First-principles data

* VF2 (vanadium(II) fluoride) in P2_12_12, orthorhombic: r²SCAN+U+rVV10 calculated direct gap Eg^dir 2.72 eV
* PdSnI6 in R3, rhombohedral: HSE06 calculated direct gap Eg^dir 0.66 eV
* Cu2B2SeS3 in C2, monoclinic: HSE06 calculated direct gap Eg^dir 2.54 eV
* Rh4Sn3Sb6Se3 in R3: HSE06 calculated direct gap Eg^dir 0.43 eV